Calculated properties

Formula; Symmetry; System; Method; Remark; Result
wurtzite AlN; P6₃mc, no. 186; vacancy–Be complex (V_Al–Be_Al), charge -1, spin 3/2, about Cs symmetry, nucleus: N with 3 Al at 1.85 to 1.86 Å, 3.47 Å from the atom with the most spin, mean of 2 alike; HSE06; "a state with opposed spins is lower; the ground state is unsure"; "¹⁴N isotropic hyperfine coupling constant 10.3 MHz; nitrogen-14 anisotropic hyperfine parameter (A∥ − a)/2 8.47 MHz; ¹⁴N nuclear quadrupole coupling constant 3.53 MHz; ηQ 0.04; site spin magnetisation (Voronoi-cell integration) 0.547 electrons; l = 0 projected spin population in the atom's PAW sphere 0.018 electrons"
wurtzite GaN; P6₃mc, no. 186; Zn–Cd complex (Zn_Ga–Cd_Ga), charge 0, spin 1, about C1 symmetry, nucleus: N with 3 Ga at 1.94 to 1.95 Å and 1 Cd at 2.23 Å, 3.57 Å from the atom with the most spin; r2SCAN on HSE06 geometries; in a test radical the isotropic part was over 25% off the all-electron value; "¹⁴N isotropic hyperfine coupling constant 9.00 MHz; nitrogen-14 anisotropic hyperfine parameter (A∥ − a)/2 6.53 MHz"